First-principles data

Cd3HgZnSe5 in No. 8 / MACE-MPA-0 (machine-learned potential) / energy of formation -0.56 eV/atom
Zr4Al2CN in No. 149 / PBEsol / energy of formation -0.99 eV/atom